First-principles data

[r2SCAN with independent particles and HSE06's gap] zirconium silicate (ZrSiO4) in #141, gap: HSE06, wavelength: 193, thickness: 500: independent-particle electronic dielectric constant = 3.57; vs measured: electronic permittivity = 3.84 (zircon, above 10^12 Hz)